Computed values

harmonic transition-state theory on optB88-vdW//rev-vdW-DF2 predicts that the elementary step CH$_{2}$C(C)CH$_{2}$* → CH$_{2}$CCH$_{2}$* + C* on the Mo/N termination of β-Mo$_{2}$N(001) (remark: the same calculation in rev-vdW-DF2 missed its lab check on barriers) has a log10 of the forward rate constant in s⁻¹ (200 °C) of -6.1, a log10 of the forward rate constant in s⁻¹ (300 °C) of -2.6, a log10 of the forward rate constant in s⁻¹ (400 °C) of -0.2 and a log10 of the backward rate constant in s⁻¹ (300 °C, per site at unit coverages) of -5.7.
harmonic transition-state theory on rev-vdW-DF2 predicts that the reaction N2* → 2 N* on Mo(110) precovered with 5.3 CN per nm² (1.12 nm² cell) (remark: this method missed its lab check on clean surfaces' barriers; the layer rearranges into a higher form than its reference, and a lower one may exist) has a log10 of the forward rate constant in s⁻¹ (200 °C) of 4.9, a log10 of the forward rate constant in s⁻¹ (300 °C) of 6.3, a log10 of the forward rate constant in s⁻¹ (400 °C) of 7.3 and a log10 of the backward rate constant in s⁻¹ (300 °C, per site at unit coverages) of -11.6.
harmonic transition-state theory on optB88-vdW//rev-vdW-DF2 gives the elementary step cyclo[C(C(C)(CH$_{3}$))CCHC(CH$_{3}$)(O)CHCH]* + O* -> cyclo[C(C(C)(CH$_{2}$))CCHC(CH$_{3}$)(O)CHCH]* + OH* on the Ru(10$\bar{1}$1) surface (remark: the same calculation in rev-vdW-DF2 missed its lab check on barriers) a log10 of the forward rate constant in s⁻¹ (200 °C, per site at unit coverages) of -1.4, a log10 of the forward rate constant in s⁻¹ (300 °C, per site at unit coverages) of 1.1, a log10 of the forward rate constant in s⁻¹ (400 °C, per site at unit coverages) of 2.8 and a log10 of the backward rate constant in s⁻¹ (300 °C, per site at unit coverages) of 4.8.
harmonic transition-state theory on optB88-vdW//rev-vdW-DF2 predicts that the reaction TiHF3* → TiF3* + H* on Al-terminated γ-TiAl(110) (remark: the same calculation in rev-vdW-DF2 missed its lab check on barriers; the saddle is mainly another motion than the bond's breaking) has a log10 of the forward rate constant in s⁻¹ (200 °C) of 7.4, a log10 of the forward rate constant in s⁻¹ (300 °C) of 8.5, a log10 of the forward rate constant in s⁻¹ (400 °C) of 9.2 and a log10 of the backward rate constant in s⁻¹ (300 °C, per site at unit coverages) of 9.1.